{"compound": "FeB-type TiSi", "space_group": "Pnma, orthorhombic", "method": "LAK", "electronic DOS in a window of about ±0.2 eV centered on the Fermi energy [states/eV per atom]": 0.269}
{"compound": "HgPb₂Sn₂Te₅", "space_group": "Imm2, orthorhombic", "method": "GGA-PBEsol", "electronic DOS in a window of about ±0.2 eV centered on the Fermi energy [states/eV per atom]": 0.271}
{"compound": "Cu2NiSiS3Te", "space_group": "Cm", "method": "GGA-PBEsol", "electronic DOS in a window of about ±0.2 eV centered on the Fermi energy [states/eV per atom]": 0.715, "spin polarisation in the vicinity of the Fermi level [%]": -6.43, "highest spin magnetic moment among all atomic sites [Bohr magnetons]": 0.361}
{"compound": "Hf₄CO₃", "space_group": "P4/mmm, tetragonal", "method": "HISS", "electronic DOS in a window of about ±0.2 eV centered on the Fermi energy [states/eV per atom]": 0.338}
{"compound": "rhombohedral Sb", "system": "+2.25% shear, axes [1-100] and [0001]", "method": "TASK", "electronic DOS in a window of about ±0.2 eV centered on the Fermi energy [states/eV per atom]": 0.034}
{"compound": "Ti₂MoZn₃", "space_group": "P4/mmm, tetragonal", "method": "rev-vdW-DF2", "electronic DOS in a window of about ±0.2 eV centered on the Fermi energy [states/eV per atom]": 0.850}
{"compound": "SrMg2PtCd", "space_group": "I4mm", "method": "WC", "electronic DOS in a window of about ±0.2 eV centered on the Fermi energy [states/eV per atom]": 0.507}
{"compound": "AuCd", "space_group": "P4/mmm", "method": "TM", "electronic DOS in a window of about ±0.2 eV centered on the Fermi energy [states/eV per atom]": 0.246, "mean carrier speed at the Fermi energy [10⁵ m/s]": 15.18}
{"compound": "Cu₂VS₄", "space_group": "P-42m, tetragonal", "system": "(001) biaxial strain, ε∥ = +2.4%, ε⊥ = 0", "method": "rVV10", "electronic DOS in a window of about ±0.2 eV centered on the Fermi energy [states/eV per atom]": 0.828, "energy relative to the unstrained structure [meV per atom]": 8.037, "⟨σ∥⟩ (tension positive) [GPa]": 2.353}
{"compound": "Ta₂AuAl", "space_group": "Cmm2, orthorhombic", "method": "HSE", "electronic DOS in a window of about ±0.2 eV centered on the Fermi energy [states/eV per atom]": 0.347, "mean carrier speed at the Fermi energy [10⁵ m/s]": 5.183}
{"compound": "MgIr₂In", "space_group": "Fm-3m, cubic", "method": "TM", "electronic DOS in a window of about ±0.2 eV centered on the Fermi energy [states/eV per atom]": 0.286, "mean carrier speed at the Fermi energy [10⁵ m/s]": 8.987}
{"compound": "TaCuGe₂", "space_group": "P4/nmm, tetragonal", "method": "HSE", "electronic DOS in a window of about ±0.2 eV centered on the Fermi energy [states/eV per atom]": 0.243, "G_Hill [GPa]": 84.60, "Hill Young's modulus EH [GPa]": 215.5, "C11 [GPa]": 259.6, "C12 [GPa]": 130.2, "C13 [GPa]": 107.5}
{"compound": "MoWAu8", "space_group": "Cmmm", "method": "r²SCAN", "electronic DOS in a window of about ±0.2 eV centered on the Fermi energy [states/eV per atom]": 0.451}
{"compound": "La₃ScO", "space_group": "Pm-3m, cubic", "method": "GGA-PBEsol", "electronic DOS in a window of about ±0.2 eV centered on the Fermi energy [states/eV per atom]": 0.890, "G_Hill [GPa]": 34.35, "Hill Young's modulus EH [GPa]": 87.08, "C11 [GPa]": 103.6, "C12 [GPa]": 41.83, "C44 [GPa]": 36.90}
{"compound": "HfCoGe", "space_group": "P4/nmm", "method": "GGA-PBEsol", "electronic DOS in a window of about ±0.2 eV centered on the Fermi energy [states/eV per atom]": 0.792, "G_Hill [GPa]": 93.23, "Hill Young's modulus EH [GPa]": 237.3, "C11 [GPa]": 255.8, "C12 [GPa]": 139.1, "C13 [GPa]": 111.1}
{"compound": "MnAl", "space_group": "Cmcm, orthorhombic", "method": "GGA-PBEsol", "electronic DOS in a window of about ±0.2 eV centered on the Fermi energy [states/eV per atom]": 0.605, "mean carrier speed at the Fermi energy [10⁵ m/s]": 3.450, "spin polarisation in the vicinity of the Fermi level [%]": -14.77, "highest spin magnetic moment among all atomic sites [Bohr magnetons]": 2.410, "experiment": "MnAl (τ, P4/mmm): ordered moment 1.94 μB (for Mn)"}